First-principles data

r2SCAN ΔSCF on r2SCAN+rVV10 geometries gives a C atom (bonded to 3 H and C) of intact adsorbed Si(nPr)Cl3 on hydroxylated anatase TiO2(001), with 4.7 terminal OH per nm² (coverage 0.78 per nm²) (remark: its lab check passed, but had no case like this; the real surface's full reconstruction is left out) a C 1s BE (vs. E_vac of the adsorbate-free surface, one-point calibration to experiment) of 289.78 eV.
HSE06 ΔSCF on r2SCAN+rVV10 geometries gives a C atom (in CH4AlO; bonded to 3 H and Al) of the adsorbed product of the step O-AlMe2* + H2O → O-AlMe(OH)* + CH4 (earlier: AlMe3 monomer binds at O-H and loses Me as CH4) on amorphous HfO₂ bearing 6.7 OH groups per square nanometer (coverage 0.84 per nm²) (remark: its lab check passed, but had no case like this; one small patch, and a learned potential made the glass; the product may have lower forms) a C 1s BE (vs. E_vac of the adsorbate-free surface, one-point calibration to experiment) of 288.22 eV.
PBEsol ΔSCF on r2SCAN+rVV10 geometries predicts that a C atom (bonded to 3 H and C; one of 2 alike) of intact adsorbed GaMe2(OiPr) on α-cristobalite SiO2(101) with 4.9 single silanols per nm² (coverage 0.61 per nm²) (remark: its lab check passed, but had no case like this) has a C 1s BE (vs. E_vac of the adsorbate-free surface, one-point calibration to experiment) of 290.08 eV.
r2SCAN ΔSCF on r2SCAN+rVV10 geometries predicts that a C atom (bonded to 2 H and 2 C; one of 2 alike) of intact adsorbed (benzene)(1,3-cyclohexadiene)ruthenium on uncovered (0001) face of cobalt (coverage 1.19 per nm²) (remark: its lab check passed, but had no case like this; partly dissociated, with a bond stretched by over 18%; the hole is probably overscreened in this small cell; a charge-transfer final state, so the main line may lie higher) has a C 1s binding energy (referenced to the Fermi level, calibrated to one measured line) of 284.79 eV.
r2SCAN ΔSCF on r2SCAN+rVV10 geometries predicts that a C atom (bonded to 3 H and C; one of 9 alike) of intact adsorbed Ta(NtBu)(NEt2)3 on uncovered (111) face of iridium (coverage 0.63 per nm²) (remark: its lab check passed, but had no case like this; a charge-transfer final state, so the main line may lie higher) has a C 1s binding energy (referenced to the Fermi level, calibrated to one measured line) of 284.75 eV.
PBEsol ΔSCF on r2SCAN+rVV10 geometries predicts that a C atom (in C6O5W; bonded to O and W; C-O 1.15 Å, C-W 2.00 Å; one of 2 alike) of reacted W(CO)6 (split into C6O5W (on Si and Ti) and O (on Si and Ti)) on bare C54-TiSi2(001) (coverage 0.64 per nm²) (remark: its lab check passed, but had no case like this; the thin slab distorts; the surface is metastable, as it has a lower form; other products may be lower; a charge-transfer final state, so the main line may lie higher) has a C 1s binding energy (referenced to the Fermi level, calibrated to one measured line) of 286.20 eV.
PBEsol ΔSCF on r2SCAN+rVV10 geometries gives a C atom (in C11H13Hf; bonded to H, 2 C and Hf; one of 10 alike) of reacted HfCp2Me2 (split into C11H13FHf (with F from the slab, with no bond to the surface) and CH3 (on Si)) on (0001)-oriented β-Si₃N₄ with 6.0 F per nm² and 6.0 NH per nm² (coverage 0.67 per nm²) (remark: its lab check passed, but had no case like this; other products may be lower) a C 1s BE (vs. E_vac of the adsorbate-free surface, one-point calibration to experiment) of 290.05 eV.
r2SCAN ΔSCF on r2SCAN+rVV10 geometries gives a C atom (bonded to N and 2 C, and to Pd of the surface) of intact adsorbed aniline on uncovered (111) face of palladium (coverage 0.95 per nm²) (remark: its lab check passed, but had no case like this) a C 1s binding energy (referenced to the Fermi level, calibrated to one measured line) of 285.57 eV.
PBEsol ΔSCF on r2SCAN+rVV10 geometries predicts that a C atom (in a molecule with no bond to the surface; bonded to 3 H and C; one of 4 alike) of intact adsorbed Hf(NEtMe)4 on (0001)-oriented α-Al₂O₃ with its surface hydroxylated to 15.3 bridging OH per nm² (coverage 0.73 per nm²) (remark: its lab check passed, but had no case like this) has a C 1s BE (vs. E_vac of the adsorbate-free surface, one-point calibration to experiment) of 289.71 eV.
HSE06 ΔSCF on r2SCAN+rVV10 geometries predicts that a C atom (bonded to H and 2 O, and to O of the surface) of intact adsorbed HCOOH on hydroxylated (0001) surface of wurtzite ZnO with 5.6 bridging OH groups per nm² (coverage 0.92 per nm²) (remark: the slab has an unscreened polarization field; the slab's own field lowers the top's lines by roughly 0.2 eV against the substrate's; at best metastable, as a reacted form is lower; a bond of the surface opens) has a C 1s BE (vs. E_vac of the adsorbate-free surface, one-point calibration to experiment) of 292.51 eV.
RPBE ΔSCF on r2SCAN+rVV10 geometries gives a C atom (bonded to H, 2 C and Pt, and to Mo of the surface) of intact adsorbed Pt(MeCp)Me3 on uncovered (110) face of molybdenum (coverage 0.89 per nm²) (remark: its lab check passed, but had no case like this; partly dissociated, with a bond stretched by over 18%) a C 1s binding energy (referenced to the Fermi level, calibrated to one measured line) of 284.35 eV.
r2SCAN ΔSCF on r2SCAN+rVV10 geometries predicts that a C atom (in C4H12O4Ti; bonded to 3 H and O; C-O 1.42 Å) of reacted Ti(OMe)4 (turned into C4H13O5Ti (with OH from the slab, on Si)) on OH- and H-passivated Si(100)-2×1 (one of each per dimer, OH lining one side of the row and H the other) (coverage 0.85 per nm²) (remark: its lab check passed, but had no case like this; the surface is metastable, as it has a lower form; other products may be lower) has a C 1s BE (vs. E_vac of the adsorbate-free surface, one-point calibration to experiment) of 290.66 eV.